[r²SCAN] Ca2Pt4Al3Si in P-4m2, no. 115, neutral Ca_Pt (site 1 of 3), 30-atom host supercell: D(E) averaged from about 0.4 eV below to about 0.4 eV above EF = 0.437 states/eV per atom
[r²SCAN] Ta3TiRh4Cu16 in P-43m, no. 215: D(E) averaged from about 0.4 eV below to about 0.4 eV above EF = 0.454 states/eV per atom, excess enthalpy over a mechanical mixture of F-43m TaRhCu4 and F-43m TiRhCu4 = -3.957 meV per atom
[r2SCAN+D3(BJ)] CaMo6S8 in R-3: D(E) averaged from about 0.4 eV below to about 0.4 eV above EF = 0.511 states/eV per atom
[revTPSS] WGe2 in I4/mmm, no. 139, Ru_W, 1 of 9 replaced: D(E) averaged from about 0.4 eV below to about 0.4 eV above EF = 0.286 states/eV per atom
[vdW-DF-cx] Ta3W2N5 in Amm2, no. 38: D(E) averaged from about 0.4 eV below to about 0.4 eV above EF = 0.349 states/eV per atom
[LDA] Hf5SnSb2 in C2/c, no. 15, Ge_Sn, 1 of 4 replaced: D(E) averaged from about 0.4 eV below to about 0.4 eV above EF = 0.701 states/eV per atom
[vdW-DF3-opt2] Hf3C2Si in P63/mmc: D(E) averaged from about 0.4 eV below to about 0.4 eV above EF = 0.269 states/eV per atom
[LDA] MgNiSi in I4/mmm, no. 139: D(E) averaged from about 0.4 eV below to about 0.4 eV above EF = 0.506 states/eV per atom
[SOGGA] La6NO5 in C2/m, no. 12: D(E) averaged from about 0.4 eV below to about 0.4 eV above EF = 0.409 states/eV per atom
[optB88-vdW] Pt3GaO8 in R-3m, neutral Ga-on-Pt antisite, 24-atom cell: D(E) averaged from about 0.4 eV below to about 0.4 eV above EF = 0.657 states/eV per atom
[MS2] TiPd5Si in P4/mmm, no. 123, neutral v_Pd (11-fold site), 28-atom host supercell: D(E) averaged from about 0.4 eV below to about 0.4 eV above EF = 0.526 states/eV per atom
[PBEsol] Zr2Rh3Ni3 in Pmmm, no. 47: D(E) averaged from about 0.4 eV below to about 0.4 eV above EF = 0.907 states/eV per atom, spin polarisation in the vicinity of the Fermi level = -9.57 %, largest atomic spin magnetic moment = 0.235 Bohr magnetons
[r²SCAN] Sr2IrPt3Ga4 in C222, no. 21: D(E) averaged from about 0.4 eV below to about 0.4 eV above EF = 0.396 states/eV per atom
[HSE06] MgTiPtPd in F-43m: D(E) averaged from about 0.4 eV below to about 0.4 eV above EF = 0.562 states/eV per atom
[HSE06] Ti2NbAl3 in Cmmm: D(E) averaged from about 0.4 eV below to about 0.4 eV above EF = 0.470 states/eV per atom
[rVV10] Mo3VSe7Te in P3m1, no. 156, As_Se (site 4 of 7), 1 of 21 replaced: D(E) averaged from about 0.4 eV below to about 0.4 eV above EF = 0.272 states/eV per atom, spin polarisation in the vicinity of the Fermi level = 9.81 %, total magnetization of the cell = 2.575 Bohr magnetons, largest atomic spin magnetic moment = 0.869 Bohr magnetons
[HISS] SnGe3Te4 in Amm2, no. 38: D(E) averaged from about 0.4 eV below to about 0.4 eV above EF = 0.159 states/eV per atom
[PBEsol] MnFe2Pt2Ni5 in C2/m, no. 12, Mo_Fe, 1 of 6 replaced: D(E) averaged from about 0.4 eV below to about 0.4 eV above EF = 1.049 states/eV per atom, spin polarisation in the vicinity of the Fermi level = -20.91 %, total magnetization of the cell = 31.48 Bohr magnetons, largest atomic spin magnetic moment = 3.117 Bohr magnetons
[HSE06] hexagonal Cr2N, W_Cr, 1 of 18 replaced: D(E) averaged from about 0.4 eV below to about 0.4 eV above EF = 0.648 states/eV per atom
[PBEsol] MnRu2As in P4/mmm, no. 123, neutral As_Mn, 32-atom host supercell: D(E) averaged from about 0.4 eV below to about 0.4 eV above EF = 0.636 states/eV per atom, spin polarisation in the vicinity of the Fermi level = 43.81 %, total magnetization of the cell = 26.26 Bohr magnetons, largest atomic spin magnetic moment = 3.338 Bohr magnetons
[PBEsol] GaB5P6 in Cm, no. 8, neutral B_P (site 3 of 6), 24-atom host supercell: D(E) averaged from about 0.4 eV below to about 0.4 eV above EF = 0.154 states/eV per atom
[WC] Zr3Ta3Al2C4 in P3m1, no. 156, Sn_Al (next to 6 Al, 3 Ta and 3 Zr), 1 of 6 replaced: D(E) averaged from about 0.4 eV below to about 0.4 eV above EF = 0.311 states/eV per atom
[HSE06] Ti12InSn3 in Pmmm, neutral Ti vacancy (site 3 of 5), 32-atom cell: D(E) averaged from about 0.4 eV below to about 0.4 eV above EF = 1.021 states/eV per atom
[PBEsol] YRh5SnP2 in P4/mmm: D(E) averaged from about 0.4 eV below to about 0.4 eV above EF = 0.421 states/eV per atom